First-principles data

With RPBE on r²SCAN geometries, we obtain for vacancy-assisted Cd migration in cubic ZrN (zirconium(III) nitride) in #225 (replacing nitrogen, with a nitrogen-site vacancy as its partner) (remark: the same calculation in r2SCAN missed its lab check) an activation energy for diffusion with a frozen-in vacancy concentration of 2.94 eV.
With PBEsol on r²SCAN geometries, we obtain for Sn migration by the vacancy mechanism in Mo3Si in Pm-3n (on Mo's site, paired with a vacancy of Mo) (remark: the same calculation in r2SCAN missed its lab check; an upper bound) an activation energy for diffusion with a frozen-in vacancy concentration of 1.88 eV.
With RPBE on r²SCAN geometries, we obtain for Os migration by the vacancy mechanism in V2N in P-31m (on V's site, paired with a vacancy of V) (remark: the same calculation in r2SCAN missed its lab check) an activation energy for diffusion with a frozen-in vacancy concentration of 2.32 eV.
With r2SCAN, we obtain for vacancy-assisted Be migration in hexagonal MoP (molybdenum monophosphide) in #187 (replacing molybdenum, with a molybdenum-site vacancy as its partner) (remark: this method missed its lab check; a structure wasn't relaxed in its final electronic state; an upper bound) an activation energy for diffusion with a frozen-in vacancy concentration of 3.66 eV.
Calculations on La migration by the vacancy mechanism in TaC in Fm-3m (on Ta's site, paired with a vacancy of Ta) with RPBE on r²SCAN geometries (remark: the same calculation in r2SCAN missed its lab check) yield an activation energy for diffusion with a frozen-in vacancy concentration of 4.77 eV.
With r2SCAN, we obtain for vacancy-assisted Mn migration in orthorhombic Mo2C (molybdenum hemicarbide) in #60 (substituting for Mo, with an Mo vacancy partner, cell setting a < c < b) (remark: this method missed its lab check; a lower path may be missing) an activation energy for diffusion with a frozen-in vacancy concentration of 2.42 eV.
With PBEsol on r²SCAN geometries, we obtain for vacancy-assisted Al migration in hexagonal NbB2 (niobium diboride) in #191 (replacing niobium, with a niobium-site vacancy as its partner) (remark: the same calculation in r2SCAN missed its lab check) an activation energy for diffusion with a frozen-in vacancy concentration of 5.46 eV.
With r2SCAN, we obtain for vacancy-assisted K migration in cubic Mo3Al in #223 (replacing molybdenum, with a molybdenum-site vacancy as its partner) (remark: this method missed its lab check) an activation energy for diffusion with a frozen-in vacancy concentration of 2.08 eV.